Compound & Symmetry & Functional & Result \\
\hline
triclinic NaCa$_3$VN$_4$ & P-1, No. 2 & r2SCAN & net magnetization 0.0 Bohr magnetons per atom \\
orthorhombic Zn$_2$TiON$_2$ & Cmc2$_1$, No. 36 & HSE06+D3 & calculated E$_g$ (direct) 3.47 eV; density 5.20 g/cm^3; ΔE vs. competing phases 48 meV atom⁻¹ \\